Within r2SCAN-D4//ωB97X-D3(BJ), the reactant complex of the gas-phase protolysis MoO2(acac)2 + CH3CH(CH3)OH → MoO2(CH3CH(CH3)O)(acac) + Hacac (singlet; Hacac: acetylacetone (enol), acac: acetylacetonate) (remark: not checked against measurements) is found to have a 298 K enthalpy referenced to the isolated reactants of -40.1 kJ/mol.